{"formula": "amorphous In-Zn mixed oxide with a molar In-to-Zn ratio of 5:1", "case": "O atom (neighbours Zn at 1.93 Å (which has 5 O), In at 2.10 Å (5 O), In at 2.14 Å (6 O)), non-defective cell, melt-quench realization 3, spectrum broadened by 1 eV, photon energies calibrated using the experimental ZnO peak", "xc": "r²SCAN with half a core hole", "remark": "not checked against measurements; a learned potential made the glass", "oxygen K-edge photoabsorption cross section at peak 1 of 2 [Mb]": 1.16, "O K-edge XANES peak height (absolute cross section, 2nd of 2 peaks) [Mb]": 0.62}
{"formula": "amorphous In-Ga-Zn oxide (In:Ga:Zn = 1:4:1)", "case": "O atom (neighbours Ga at 1.87 Å (which has 4 O), Ga at 1.90 Å (5 O), Zn at 2.00 Å (4 O)), defect-free, quenched sample 4, 1 eV broadening, energy scale calibrated to ZnO's measured peak", "xc": "r²SCAN with half a core hole", "remark": "not checked against measurements; a learned potential made the glass", "oxygen K-edge photoabsorption cross section at peak 1 of 3 [Mb]": 1.09, "O K-edge XANES peak height (absolute cross section, 2nd of 3 peaks) [Mb]": 1.14, "photoabsorption cross-section σ at the 3rd of 3 O K-edge peaks [Mb]": 0.43}
{"formula": "amorphous In-Zn mixed oxide with a molar In-to-Zn ratio of 2:1", "case": "O atom (neighbours In at 2.06 Å (which has 6 O), In at 2.10 Å (5 O), In at 2.15 Å (6 O)), non-defective cell, melt-quench realization 1, spectrum broadened by 1 eV, photon energies calibrated using the experimental ZnO peak", "xc": "r²SCAN with half a core hole", "remark": "not checked against measurements; a learned potential made the glass", "oxygen K-edge photoabsorption cross section at peak 1 of 3 [Mb]": 1.15, "O K-edge XANES peak height (absolute cross section, 2nd of 3 peaks) [Mb]": 0.76, "photoabsorption cross-section σ at the 3rd of 3 O K-edge peaks [Mb]": 0.78}
{"formula": "low-density a-InGaZnO₄ (ρ = 5.53 g/cm³)", "case": "O atom (neighbours Ga at 1.86 Å (which has 4 O), Zn at 2.01 Å (3 O), Zn at 2.04 Å (4 O), In at 2.56 Å (6 O); 2.45 Å from the defect) at an O vacancy (charge +2; the missing O was bonded to 2 Ga and 2 Zn; nearest metals Zn at 2.1 Å, Ga at 2.3 Å, Ga at 2.4 Å, Zn at 2.4 Å and Ga at 2.9 Å), broadened by 1 eV, energy scale aligned to the experimental peak of ZnO", "xc": "r²SCAN with half a core hole", "remark": "not checked against measurements; a learned potential made the glass", "oxygen K-edge photoabsorption cross section at peak 1 of 3 [Mb]": 1.18, "O K-edge XANES peak height (absolute cross section, 2nd of 3 peaks) [Mb]": 0.76, "photoabsorption cross-section σ at the 3rd of 3 O K-edge peaks [Mb]": 0.51}
{"formula": "amorphous Ga-Zn mixed oxide with a molar Ga-to-Zn ratio of 1:5", "case": "O atom (neighbours Ga at 1.88 Å (which has 4 O), Zn at 1.97 Å (4 O), Zn at 2.01 Å (3 O), Zn at 2.03 Å (4 O); 3.19 Å from the defect) at an O vacancy (charge +2; the missing O was bonded to 2 Ga and 1 Zn; nearest metals Zn at 2.3 Å, Ga at 2.9 Å, Ga at 2.9 Å, Zn at 3.0 Å and Zn at 3.2 Å), broadened by 1 eV, energy scale aligned to the experimental peak of ZnO", "xc": "LAK with a full core hole on r²SCAN geometries", "remark": "not checked against measurements; a learned potential made the glass; includes a lasting rearrangement of the glass", "oxygen K-edge photoabsorption cross section at peak 1 of 3 [Mb]": 0.99, "O K-edge XANES peak height (absolute cross section, 2nd of 3 peaks) [Mb]": 0.74, "photoabsorption cross-section σ at the 3rd of 3 O K-edge peaks [Mb]": 0.73}
{"formula": "amorphous In-Ga mixed oxide with a molar In-to-Ga ratio of 1:5", "case": "O atom (of a hydroxyl; neighbours Ga at 2.00 Å (which has 5 O), In at 2.22 Å (6 O), In at 2.32 Å (5 O); H at 0.991 Å; 0.99 Å from the defect) at interstitial H (charge +1; as a hydroxyl; nearest metals Ga at 2.5 Å, Ga at 2.6 Å, In at 2.8 Å, Ga at 2.8 Å and In at 2.9 Å), broadened by 1 eV, energy scale aligned to the experimental peak of ZnO", "xc": "r²SCAN with half a core hole", "remark": "not checked against measurements; a learned potential made the glass", "oxygen K-edge photoabsorption cross section at peak 1 of 2 [Mb]": 0.64, "O K-edge XANES peak height (absolute cross section, 2nd of 2 peaks) [Mb]": 1.61}
{"formula": "amorphous In-Zn oxide (In:Zn = 1:2)", "case": "O atom (neighbours Zn at 2.02 Å (which has 4 O), Zn at 2.06 Å (4 O), Zn at 2.08 Å (4 O), In at 2.13 Å (5 O); 2.32 Å from the defect) at an O vacancy (charge +2; the missing O was bonded to 3 In and 2 Zn; nearest metals Zn at 2.2 Å, In at 2.4 Å, In at 2.4 Å, Zn at 2.4 Å and In at 2.6 Å), 1 eV broadening, energy scale calibrated to ZnO's measured peak", "xc": "r²SCAN with half a core hole", "remark": "not checked against measurements; a learned potential made the glass", "oxygen K-edge photoabsorption cross section at peak 1 of 3 [Mb]": 1.33, "O K-edge XANES peak height (absolute cross section, 2nd of 3 peaks) [Mb]": 0.79, "photoabsorption cross-section σ at the 3rd of 3 O K-edge peaks [Mb]": 0.64}
{"formula": "amorphous In-Ga-Zn-O (In:Ga:Zn = 3:1:1)", "case": "mean spectrum of 8 random O atoms, non-defective cell, melt-quench realization 6, spectrum broadened by 1 eV, photon energies calibrated using the experimental ZnO peak", "xc": "LAK with a full core hole on r²SCAN geometries", "remark": "not checked against measurements; a learned potential made the glass", "oxygen K-edge photoabsorption cross section at peak 1 of 2 [Mb]": 1.08, "O K-edge XANES peak height (absolute cross section, 2nd of 2 peaks) [Mb]": 0.76}
{"formula": "amorphous In-Ga-Zn oxide (In:Ga:Zn = 1:1:4)", "case": "O atom (neighbours Ga at 1.86 Å (which has 4 O), Zn at 1.95 Å (4 O), Zn at 1.95 Å (4 O)), defect-free, quenched sample 5, 1 eV broadening, energy scale calibrated to ZnO's measured peak", "xc": "LAK with a full core hole on r²SCAN geometries", "remark": "not checked against measurements; a learned potential made the glass", "oxygen K-edge photoabsorption cross section at peak 1 of 2 [Mb]": 0.95, "O K-edge XANES peak height (absolute cross section, 2nd of 2 peaks) [Mb]": 1.02}
{"formula": "amorphous Ga-Zn mixed oxide with a molar Ga-to-Zn ratio of 5:1", "case": "O atom (of a hydroxyl; neighbours Ga at 1.82 Å (which has 4 O), Ga at 1.97 Å (6 O); H at 0.979 Å; 0.98 Å from the defect) at interstitial H (charge +1; as a hydroxyl; nearest metals Ga at 2.3 Å, Ga at 2.4 Å, Ga at 2.5 Å, Ga at 2.5 Å and Ga at 3.1 Å), broadened by 1 eV, energy scale aligned to the experimental peak of ZnO", "xc": "LAK with a full core hole on r²SCAN geometries", "remark": "not checked against measurements; a learned potential made the glass", "oxygen K-edge photoabsorption cross section at peak 1 of 2 [Mb]": 1.43, "O K-edge XANES peak height (absolute cross section, 2nd of 2 peaks) [Mb]": 0.66}
{"formula": "amorphous Ga-Zn mixed oxide with a molar Ga-to-Zn ratio of 2:1", "case": "O atom (neighbours Ga at 1.86 Å (which has 4 O), Ga at 1.90 Å (5 O), Ga at 2.04 Å (5 O); 3.81 Å from the defect) at an O vacancy (charge 0; the missing O was bonded to 3 Ga; nearest metals Ga at 1.4 Å, Ga at 1.6 Å, Ga at 2.3 Å, Zn at 3.2 Å and Ga at 3.3 Å), broadened by 1 eV, energy scale aligned to the experimental peak of ZnO", "xc": "r²SCAN with half a core hole", "remark": "not checked against measurements; a learned potential made the glass", "oxygen K-edge photoabsorption cross section at peak 1 of 4 [Mb]": 1.07, "O K-edge XANES peak height (absolute cross section, 2nd of 4 peaks) [Mb]": 1.02, "photoabsorption cross-section σ at the 3rd of 4 O K-edge peaks [Mb]": 0.91, "O K-edge XAS peak cross-section (peak 4 of 4) [Mb]": 0.46}
{"formula": "amorphous In-Zn oxide (In:Zn = 1:5)", "case": "O atom (of a hydroxyl; neighbours Zn at 1.94 Å (which has 4 O), Zn at 1.97 Å (4 O), Zn at 2.40 Å (4 O); H at 1.014 Å; 1.01 Å from the defect) at interstitial H (charge +1; as a hydroxyl; nearest metals Zn at 2.3 Å, Zn at 2.4 Å, Zn at 2.5 Å, Zn at 2.6 Å and Zn at 3.1 Å), 1 eV broadening, energy scale calibrated to ZnO's measured peak", "xc": "r²SCAN with a full core hole", "remark": "not checked against measurements; a learned potential made the glass", "oxygen K-edge photoabsorption cross section at peak 1 of 2 [Mb]": 0.88, "O K-edge XANES peak height (absolute cross section, 2nd of 2 peaks) [Mb]": 1.47}